Formula & Symmetry & System & Functional & Remark & Result \\
\hline
amorphous SiO2 with 4.1 OH per nm² & - & etch step (*O)SiF3 + Cl2(g) → *OCl + SiClF3(g) (Cl2 breaking the last Si-O back bond; once the site has reacted with 1 HF), at the Si that starts bonded to F at 1.56, F at 1.57, F at 1.58 and O at 1.59 Å, whose 1.59 Å bond breaks, 1.45 nm² cell & r2SCAN+rVV10 & one patch of a glass that a learned potential made; one site of one small amorphous model; the surface is metastable, as it has a lower form & length of the new O-Cl bond in the product 1.70 Å \\
monoclinic HfO2 & P21/c & Ti on Hf's site next to interstitial N, charge 0, spin 1/2, about C1 symmetry, nucleus: Ti with 7 O at 1.94 to 2.54 Å and 1 N at 2.04 Å, part of the defect, 2.04 Å from the atom with the most spin & PBEsol on HSE06 geometries & not checked against measurements; this charge is never the stable one & quadrupole coupling eQVzz/h of ⁴⁷Ti 39.3 MHz \\